First-principles data

[r²SCAN] Cu2FeSiS4 [Pmn21], at 600 K: frequency below which heat is carried (50%) = 40 cm-1, frequency below which heat is carried (90%) = 67 cm-1